Simulation summary

monoclinic HfO<sub>2</sub>, H<sub>i</sub>-Al<sub>Hf</sub> complex, net spin 1 μB at charge -1 and 0 μB at charge -2, in a metastable form at charge -1 by r2SCAN (remark: one charge is never the lowest (negative U); it has rearranged away from the named sites) → mass-weighted displacement ΔQ between the charge states (-1/-2) 3.67 amu^½ Å, largest displacement of an atom between the charge states (-1/-2) 0.65 Å
beta-Ga<sub>2</sub>O<sub>3</sub>, point defect W<sub>Ga</sub>, on the Ga site with 6 O neighbours at a mean 2.00 Å, net spin 1 μB at charge +2 and 2 μB at charge +1 by HISS → mass-weighted displacement ΔQ between the charge states (+2/+1) 1.79 amu^½ Å, largest displacement of an atom between the charge states (+2/+1) 0.14 Å
w-AlN, point defect H<sub>i</sub>, net spin 0 μB at charge +1 and 1 μB at charge 0, in a metastable form at charge +1 by DD-r²SCAN (remark: one charge is never the lowest (negative U)) → mass-weighted displacement ΔQ between the charge states (+1/0) 1.92 amu^½ Å, largest displacement of an atom between the charge states (+1/0) 1.01 Å
beta-Si<sub>3</sub>N<sub>4</sub>, point defect Zn<sub>Si</sub>, net spin 2 μB at charge 0 and 1 μB at charge -1 by r2SCAN → mass-weighted displacement ΔQ between the charge states (0/-1) 0.44 amu^½ Å, largest displacement of an atom between the charge states (0/-1) 0.03 Å
corundum (Al<sub>2</sub>O<sub>3</sub>), point defect Ir<sub>Al</sub>, net spin 3 μB at charge +3 and 2 μB at charge +2 by HSE06 → mass-weighted displacement ΔQ between the charge states (+3/+2) 1.02 amu^½ Å, largest displacement of an atom between the charge states (+3/+2) 0.09 Å
4H-SiC (P6<sub>3</sub>mc), point defect Si<sub>i</sub>, net spin 1 μB at charge +3 and 0 μB at charge +2 by HSE06 (remark: one charge is never the lowest (negative U)) → mass-weighted displacement ΔQ between the charge states (+3/+2) 0.67 amu^½ Å, largest displacement of an atom between the charge states (+3/+2) 0.05 Å
Si dangling bond (backed by three N) near the interface of SiO2 on Si3N4 (model 2), 5.4 Å into the amorphous Si3N4 from interface 1 by HSE06 (remark: one site in one model; the defect moves or rebonds away from this site; this method missed its lab check; includes rebonding) → mass-weighted displacement ΔQ between the charge states (+1/-1) 9.1 amu^½ Å
diamond cubic Si (Fd-3m), C<sub>i</sub>-Ga<sub>Si</sub> complex, net spin 0 μB at charge +1 and 1 μB at charge 0, in a metastable form at charge +1 by r2SCAN (remark: one charge would lose its carrier to a band) → mass-weighted displacement ΔQ between the charge states (+1/0) 0.69 amu^½ Å, largest displacement of an atom between the charge states (+1/0) 0.06 Å
baddeleyite (ZrO<sub>2</sub>), point defect Si<sub>Zr</sub>, net spin 1 μB at charge +1 and 0 μB at charge 0, in a metastable form at charge +1 by HISS → mass-weighted displacement ΔQ between the charge states (+1/0) 2.62 amu^½ Å, largest displacement of an atom between the charge states (+1/0) 0.22 Å
alpha-quartz SiO<sub>2</sub> (P3<sub>2</sub>21), point defect N<sub>i</sub>, net spin 1 μB at charge 0 and 0 μB at charge -1 by HSE06 → mass-weighted displacement ΔQ between the charge states (0/-1) 6.45 amu^½ Å, largest displacement of an atom between the charge states (0/-1) 0.47 Å
O vacancy near the interface in Hf<sub>0.5</sub>Zr<sub>0.5</sub>O<sub>2</sub>/SiO<sub>2</sub>/Si(001), 2.3 Å into the amorphous SiO2 from interface 3, the second interface of SiO2 with Hf0.5Zr0.5O2, at a site bonded to 2 Si by HSE06 (remark: one site in one model; a metastable level; includes a wider rearrangement of the stack; not converged with the cell's size; this method missed its lab check; includes rebonding) → mass-weighted displacement ΔQ between the charge states (+2/+1) 16.5 amu^½ Å
monoclinic ZnGaInO<sub>4</sub> (P2/m), Va<sub>O</sub>-Va<sub>O</sub> complex, with its cations ordered, on the O site with 3 In + 1 Zn neighbours at a mean 2.12 Å and the O site with 3 In + 1 Zn neighbours at a mean 2.12 Å, net spin 1 μB at charge +1 and 0 μB at charge 0, in a metastable form at charge 0 by r2SCAN (remark: one charge is never the lowest (negative U); one charge would lose its carrier to a band) → mass-weighted displacement ΔQ between the charge states (+1/0) 7.54 amu^½ Å, largest displacement of an atom between the charge states (+1/0) 0.57 Å
bixbyite In<sub>2</sub>O<sub>3</sub>, point defect Ni<sub>In</sub>, on the In site with 6 O neighbours at a mean 2.18 Å, net spin 0 μB at charge +1 and 1 μB at charge 0 by HISS → mass-weighted displacement ΔQ between the charge states (+1/0) 2.45 amu^½ Å, largest displacement of an atom between the charge states (+1/0) 0.29 Å
an O vacancy near the interface of Al2O3 on GaN(0001), 3.1 Å into the amorphous Al2O3 from interface 1, the Ga face, (0001), of GaN against Al2O3, at a site bonded to 3 Al by HSE06 (remark: one site in one model; not converged with the cell's size; a lower structure may be missing; this method missed its lab check; includes rebonding) → mass-weighted displacement ΔQ between the charge states (+2/0) 14.6 amu^½ Å
cubic Y2O3 (Ia-3), vacancy of O, net spin 0 μB at charge +2 and 1 μB at charge +1 by HISS → mass-weighted displacement ΔQ between the charge states (+2/+1) 2.59 amu^½ Å, largest displacement of an atom between the charge states (+2/+1) 0.15 Å
B4 ZnO, H<sub>i</sub>-Va<sub>O</sub> complex, net spin 0 μB at charge +3 and 1 μB at charge +2, in a metastable form at charge +3 by DD-r²SCAN (remark: one charge is never the lowest (negative U); the pair isn't bound at some charges) → mass-weighted displacement ΔQ between the charge states (+3/+2) 6.90 amu^½ Å, largest displacement of an atom between the charge states (+3/+2) 0.65 Å